Calculated properties

At the DFT-r2SCAN level, YPu3O8 in R-3m shows an elongation of the Wulff polyhedron of 1.09, a flatness of the equilibrium crystal shape of 1, a largest {hkl} Wulff area fraction of 79 %, a weighted surface energy γ̄ (Wulff shape) of 0.87 J m-2 and an ECS sphericity of 0.84.
According to r²SCAN+rVV10, Y4AsTe3 in Cmmm has an elongation of the Wulff polyhedron of 1.02, a flatness of the equilibrium crystal shape of 1.02, a largest {hkl} Wulff area fraction of 67 %, a weighted surface energy γ̄ (Wulff shape) of 0.654 J m-2, a formation energy ΔEf for a 5 nm crystallite of -1.496 eV per atom and an ECS sphericity of 0.81.
At the DFT-r2SCAN level, hexagonal nickel nitride shows an elongation of the Wulff polyhedron of 1.04, a flatness of the equilibrium crystal shape of 1, a largest {hkl} Wulff area fraction of 43 %, a weighted surface energy γ̄ (Wulff shape) of 1.78 J m-2, a formation energy ΔEf for a 5 nm crystallite of 0.160 eV per atom and an ECS sphericity of 0.96.
At the r²SCAN+rVV10 level, Y6GaTe3Se2 in C2/m shows an elongation of the Wulff polyhedron of 1.04, a flatness of the equilibrium crystal shape of 1.01, a largest {hkl} Wulff area fraction of 62 %, a weighted surface energy γ̄ (Wulff shape) of 0.757 J m-2, a formation energy ΔEf for a 5 nm crystallite of -1.475 eV per atom and an ECS sphericity of 0.83.
At the r²SCAN+rVV10 level, Ta3Te4Se2 in C2/m shows an elongation of the Wulff polyhedron of 1.02, a flatness of the equilibrium crystal shape of 2.64, a largest {hkl} Wulff area fraction of 48 %, a weighted surface energy γ̄ (Wulff shape) of 0.37 J m-2, a formation energy ΔEf for a 5 nm crystallite of -0.498 eV per atom and an ECS sphericity of 0.78.
At the r²SCAN+rVV10 level, BaMg2Ge2 in I4/mmm shows an elongation of the Wulff polyhedron of 1, a flatness of the equilibrium crystal shape of 1.44, a largest {hkl} Wulff area fraction of 68 %, a weighted surface energy γ̄ (Wulff shape) of 0.792 J m-2, a formation energy ΔEf for a 5 nm crystallite of -0.411 eV per atom and an ECS sphericity of 0.90.
At the r²SCAN+rVV10 level, Zr2CoCuSn2 in P3m1 shows an elongation of the Wulff polyhedron of 1, a flatness of the equilibrium crystal shape of 1.117, a largest {hkl} Wulff area fraction of 31 %, a weighted surface energy γ̄ (Wulff shape) of 1.90 J m-2, a formation energy ΔEf for a 5 nm crystallite of -0.216 eV per atom and an ECS sphericity of 0.96.
At the DFT-r2SCAN level, wolframite-type scandium tantalate shows an elongation of the Wulff polyhedron of 1.28, a flatness of the equilibrium crystal shape of 1.151, a largest {hkl} Wulff area fraction of 30 %, a weighted surface energy γ̄ (Wulff shape) of 1.27 J m-2, a formation energy ΔEf for a 5 nm crystallite of -3.362 eV per atom and an ECS sphericity of 0.93.
According to DFT-r2SCAN, Zr4Ta2C5 in C2/m has an elongation of the Wulff polyhedron of 1.04, a flatness of the equilibrium crystal shape of 1, a largest {hkl} Wulff area fraction of 66 %, a weighted surface energy γ̄ (Wulff shape) of 1.96 J m-2, a formation energy ΔEf for a 5 nm crystallite of -0.681 eV per atom and an ECS sphericity of 0.82.
According to DFT-r2SCAN, Fe8Al2Si in C2/m has an elongation of the Wulff polyhedron of 1.02, a flatness of the equilibrium crystal shape of 1.051, a largest {hkl} Wulff area fraction of 22 %, a weighted surface energy γ̄ (Wulff shape) of 2.16 J m-2, a formation energy ΔEf for a 5 nm crystallite of 0.034 eV per atom and an ECS sphericity of 0.96.
At the DFT-r2SCAN level, V7Ge in Pm-3 shows an elongation of the Wulff polyhedron of 1, a flatness of the equilibrium crystal shape of 1, a weighted surface energy γ̄ (Wulff shape) of 2.74 J m-2, a formation energy ΔEf for a 5 nm crystallite of 0.072 eV per atom and an ECS sphericity of 0.99.
According to DFT-r2SCAN, CoB (cobalt monoboride) in Pnma has an elongation of the Wulff polyhedron of 1.14, a flatness of the equilibrium crystal shape of 1.1, a largest {hkl} Wulff area fraction of 31 %, a weighted surface energy γ̄ (Wulff shape) of 2.805 J m-2, a formation energy ΔEf for a 5 nm crystallite of -0.116 eV per atom and an ECS sphericity of 0.93.
According to r²SCAN+rVV10, zincblende beryllium sulfide in F-43m has an elongation of the Wulff polyhedron of 1, a flatness of the equilibrium crystal shape of 1, a largest {hkl} Wulff area fraction of 100 %, a weighted surface energy γ̄ (Wulff shape) of 0.871 J m-2, a formation energy ΔEf for a 5 nm crystallite of -1.134 eV per atom and an ECS sphericity of 0.90.
According to r²SCAN+rVV10, Rb2LiDyBr6 in Fm-3m has an elongation of the Wulff polyhedron of 1, a flatness of the equilibrium crystal shape of 1, a weighted surface energy γ̄ (Wulff shape) of 0.25 J m-2, a formation energy ΔEf for a 5 nm crystallite of -1.971 eV per atom, an ECS sphericity of 0.95 and an area fraction of {001} facets in the Wulff shape of 19.2 %.
According to DFT-r2SCAN, YIrO4 in P21/c has an elongation of the Wulff polyhedron of 1.08, a flatness of the equilibrium crystal shape of 1.1, a largest {hkl} Wulff area fraction of 22 %, a weighted surface energy γ̄ (Wulff shape) of 1.27 J m-2, a formation energy ΔEf for a 5 nm crystallite of -1.982 eV per atom and an ECS sphericity of 0.931.
According to r²SCAN+rVV10, NaLa2Se3 in P-3m1 has an elongation of the Wulff polyhedron of 1, a flatness of the equilibrium crystal shape of 1.33, a largest {hkl} Wulff area fraction of 75 %, a weighted surface energy γ̄ (Wulff shape) of 0.58 J m-2, a formation energy ΔEf for a 5 nm crystallite of -1.941 eV per atom and an ECS sphericity of 0.84.
At the r²SCAN+rVV10 level, Li4MgAl in Immm shows an elongation of the Wulff polyhedron of 1.07, a flatness of the equilibrium crystal shape of 1.04, a weighted surface energy γ̄ (Wulff shape) of 0.75 J m-2, a formation energy ΔEf for a 5 nm crystallite of 0.025 eV per atom and an ECS sphericity of 0.97.
At the r²SCAN+rVV10 level, La10Sn3Sb3 in P-62m shows an elongation of the Wulff polyhedron of 1, a flatness of the equilibrium crystal shape of 1.16, a largest {hkl} Wulff area fraction of 33 %, a weighted surface energy γ̄ (Wulff shape) of 0.97 J m-2, a formation energy ΔEf for a 5 nm crystallite of -0.762 eV per atom and an ECS sphericity of 0.96.
At the DFT-r2SCAN level, B2 ScRu in Pm-3m (remark: with most of the surface rearranged) shows an elongation of the Wulff polyhedron of 1, a flatness of the equilibrium crystal shape of 1, a weighted surface energy γ̄ (Wulff shape) of 1.997 J m-2, a formation energy ΔEf for a 5 nm crystallite of -0.307 eV per atom and an ECS sphericity of 0.97.
According to r²SCAN+rVV10, Pu2Al3Ge3 in Pmmm (remark: with most of the surface rearranged) has an elongation of the Wulff polyhedron of 1.06, a flatness of the equilibrium crystal shape of 1.111, a weighted surface energy γ̄ (Wulff shape) of 1.37 J m-2, a formation energy ΔEf for a 5 nm crystallite of -0.243 eV per atom and an ECS sphericity of 0.97.
According to r²SCAN+rVV10, LaY7O12 in C2/c has an elongation of the Wulff polyhedron of 1, a flatness of the equilibrium crystal shape of 1, a largest {hkl} Wulff area fraction of 48 %, a weighted surface energy γ̄ (Wulff shape) of 1.17 J m-2, a formation energy ΔEf for a 5 nm crystallite of -3.728 eV per atom and an ECS sphericity of 0.852.
At the r²SCAN+rVV10 level, CsPbIBr2 in P4/mbm shows an elongation of the Wulff polyhedron of 1.03, a flatness of the equilibrium crystal shape of 1, a largest {hkl} Wulff area fraction of 38 %, a weighted surface energy γ̄ (Wulff shape) of 0.22 J m-2, a formation energy ΔEf for a 5 nm crystallite of -1.297 eV per atom and an ECS sphericity of 0.91.
At the r²SCAN+rVV10 level, Y3BiTe2 in Immm shows an elongation of the Wulff polyhedron of 1.02, a flatness of the equilibrium crystal shape of 1.01, a weighted surface energy γ̄ (Wulff shape) of 0.58 J m-2, a formation energy ΔEf for a 5 nm crystallite of -1.268 eV per atom and an ECS sphericity of 0.81.
According to DFT-r2SCAN, Y3CuO6 in P-1 has an elongation of the Wulff polyhedron of 1.1, a flatness of the equilibrium crystal shape of 1.2, a largest {hkl} Wulff area fraction of 34 %, a weighted surface energy γ̄ (Wulff shape) of 1.17 J m-2, a formation energy ΔEf for a 5 nm crystallite of -2.940 eV per atom and an ECS sphericity of 0.87.